Task: estimate the HSE06//r2SCAN+rVV10 result for a rearranged form of bare β-Si3N4(0001), after replacing 0.7 N per nm² by 3 F each (1.50 nm² cell) (remark: a rebuilt layer, which a real surface needn't reach).
Answer: highest occupied state of the slab's upper half relative to the vacuum level -7.27 eV and lowest empty level of the top half of the slab, measured from vacuum -3.18 eV

Task: estimate the rev-vdW-DF2 result for an adlayer of atomic Si on Al-terminated θ-CuAl2(001) (1.46 nm² cell) (remark: at best metastable in rev-vdW-DF2).
Answer: work function for an areal density of 16.4 adsorbates per nm² 4.60 eV, q_Bader per adsorbate (average, 16.4 nm⁻²) -0.33 e, work function for an areal density of 17.8 adsorbates per nm² 4.60 eV and q_Bader per adsorbate (average, 17.8 nm⁻²) -0.30 e

Task: estimate the rev-vdW-DF2 result for the reaction Mo(Cp)* → Mo* + (Cp)* on Si-terminated Mo3Si(110) (remark: this method missed its lab check).
Answer: activation barrier relative to the adsorbed reactant 2.56 eV

Q: What does r2SCAN give for L12 Pt3Ag in Pm-3m (remark: not checked against measurements)?
A: The total Fermi surface area, summed over both spins is 43.8 Å⁻², the average Fermi velocity is 6.13 ×10⁵ m/s and the N(EF) is 0.867 states/(eV atom).

Q: What does B3LYP-D4/C-PCM give for the second transition state in the aqueous cleavage of the Si-O bond of Si(OSiH3)2F-OSiH3 (a cluster model of SiO2) by HF2⁻ (3 further explicit waters, etchant at 1 mol/L, associative path; at this point: Si-F forms and 3 H transfers)?
A: The length of the Si–O bond to the leaving group is 1.739 Å, the absolute value of the imaginary frequency is 197 1/cm, the incipient Si–F bond length is 2.145 Å and the attack angle relative to the bond to the leaving group is 84 degrees.

Q: What does r2SCAN ΔSCF on r2SCAN+rVV10 geometries give for a Cl atom (in Cl2Hf; bonded to Hf, and to Zn of the surface; one of 2 alike) of the adsorbed product of the step HfCl3* → HfCl2* + Cl* (earlier: HfCl4 dissociates at its bond to Cl) on bare wurtzite ZnO(10-10) surface (coverage 0.75 per nm²) (remark: not checked against measurements; the product may have lower forms)?
A: The Cl 2p3/2 binding energy shift relative to Cl bonded to Hf in gas-phase HfCl4 is -2.04 eV, the Cl 2p3/2 initial-state shift vs. Hf-bound Cl in HfCl4(g) is -0.75 eV and the final-state term of ΔBE(Cl 2p3/2) vs. gas-phase HfCl4 (reference Cl bonded to Hf) is -1.29 eV.

Q: What does PBEsol on HSE06 geometries give for the model's only Hf atom bonded to five O and one H in the amorphous HfO2 in a stack of HfO2/InAs(001) stack (In-terminated substrate) (remark: atoms' shifts narrowly missed their lab check; one small model of the interface; the frozen core made Hf's shifts 21% too large in test molecules)?
A: The initial-state XPS shift of the Hf 4f line relative to its mean position within the amorphous HfO2 is -0.27 eV.

Task: estimate the transition-state theory on ωB97M-V//r2SCAN+rVV10 result for the reaction O-H* + Ru(EtCp)2 → O-Ru(EtCp)* + EtCpH (Ru(EtCp)2 = bis(ethylcyclopentadienyl)ruthenium) at a full inhibitor layer of butyltrihydroxysilane (bound by Si(nBu)(OH)3 + H* → SiC4H11O2* + H2O; 2.8 per nm²), less one molecule per cell, on amorphous SiO2 with 4.1 OH/nm² (1.45 nm² cell, gas at 10 Pa) (remark: not checked against measurements; an unconfirmed saddle; one patch of a glass that a learned potential made; the separated products may be too high; the slab has a lower form; with estimated vibrations).
Answer: log10 of the net turnover frequency in s⁻¹ at 150 °C, neglecting competing reactions -19.2, log10 of the net turnover frequency in s⁻¹ at 250 °C, neglecting competing reactions -16.1 and log10 of the net turnover frequency in s⁻¹ at 350 °C, neglecting competing reactions -14.0

Task: estimate the RPBE ΔSCF on r2SCAN+rVV10 geometries result for a surface W atom (bonded to 10 W, and to 2 C of the adsorbate; 0.2 Å above the adsorbate-free surface's top heavy atom) beside the adsorbed product of the step Ru(dmbd)(CO)3 → Ru(dmbd)(CO)2* + CO* (dmbd = 2,3-dimethylbutadiene) on adsorbate-free W(110) (coverage 0.88 per nm²) (remark: its lab check passed, but had no case like this; the product may have lower forms).
Answer: W 4f7/2 binding energy (referenced to the Fermi level, calibrated to one measured line) 31.43 eV and W 4f7/2 binding energy shift relative to the substrate peak 0.04 eV

Q: What does rev-vdW-DF2 give for O adatom on the Mo(110) surface with an initial O areal density of 6.2 nm⁻² (1.12 nm² cell)?
A: The shortest O-Mo distance (adsorbate O, surface Mo) is 2.02 Å.

Task: estimate the RPBE//rev-vdW-DF2 result for the dissociation of Al(CH3CH(CH2)CH3)2F* into Al(CH3CH(CH2)CH3)F* and CH3CH(CH2)CH3* on Al-terminated γ-TiAl(110).
Answer: activation barrier relative to the adsorbed reactant 0.09 eV and apparent activation barrier, referenced to the gas-phase reactant -0.28 eV

Q: What does r2SCAN give for WSi2 in I4/mmm (C11b structure)?
A: The Bader charge of Si (on the site beside 5 Si and 5 W) is -0.04 e and the Bader charge of W (on the site beside 10 Si) is 0.08 e.